α-germanium, Al on a lattice site paired with the F interstitial, lowest formation energy configuration for each q; hybrid DFT (HSE06) (remark: a charge isn't stable at this strain); formation energy relative to the unstrained crystal at +2% biaxial strain in the (001) plane, most stable orientation, defect charge -2, Fermi energy at the valence band edge -489 meV